First-principles data

Ba2 La1 O6 Ta1 in Pmm2, external pressure of 8 GPa; PBEsol; mean atomic volume 15.8 Å3/atom